Computed values

GaAl2P3 (#9) was studied in B3LYP, where its formation enthalpy equals -0.82 eV atom⁻¹.
Within r²SCAN, LaMg3Ag2 (10-10) (#191) is found to have an adsorption energy of intact H2 (r²SCAN) of -0.13 eV.
Within r²SCAN, TiN (100) is found to have a H adsorption energy (r2SCAN) of 0.25 eV.
Within r2SCAN+rVV10, against HSE06's band edges, a Cd-for-As substitution (Cd_As) in monoclinic As2Se3 (#14) is found to have a defect donor level below the conduction band edge of 1.45 eV, an energy of the defect's acceptor level (E_VBM = 0) of 0.55 eV and a deepest defect transition level, from the nearer of the VBM and CBM of 0.55 eV.